Simulation summary

* hexagonal C(0001) deposited on monoclinic HfSe3(001): r²SCAN+rVV10 shortest distance across the interface 3.56 Å, interfacial dipole shift -0.728 eV
* cubic BaSe(100) covered by orthorhombic GeSe(100): r²SCAN+rVV10 with HSE06 band edges VBO (GeSe relative to BaSe) 0.611 eV, CBO (GeSe relative to BaSe) -0.725 eV
* cubic GaP(110) covered by cubic SrN2O6(110), lattice match 2: r²SCAN+rVV10 with HSE06 band edges VBO (SrN2O6 relative to GaP) -4.23 eV, CBO (SrN2O6 relative to GaP) -0.659 eV
* chalcopyrite MgGeAs2(001) covered by cubic KCl(100): r²SCAN+rVV10 with HSE06 band edges VBO (KCl relative to MgGeAs2) -3.91 eV, CBO (KCl relative to MgGeAs2) 1.17 eV
* cubic Fe4N(100) contact to monoclinic Gd3BiO3(100): r²SCAN+rVV10 with HSE06 band edges (remark: this method failed a lab check: a barrier's change between two metals on one substrate; 4f levels left out) φBn 0.722 eV, φBp -0.100 eV
* GeNbTe6 in Pm, monoclinic: r2SCAN (remark: the crystal is unstable) energy liberated by reaction with solid Al 4.05 eV per Al atom
* orthorhombic AlGaN2(100) [wurtzite (11-20)] covered by rhombohedral NaNO3(10-11): r²SCAN+rVV10 with HSE06 band edges VBO (NaNO3 relative to AlGaN2) -1.63 eV, CBO (NaNO3 relative to AlGaN2) -0.886 eV
* monoclinic Gd3BiO3(100) deposited on cubic Ge(110), lattice match 3: r²SCAN+rVV10 W_sep 1.19 J/m2, shortest distance across the interface 2.86 Å, interfacial dipole shift -1.20 eV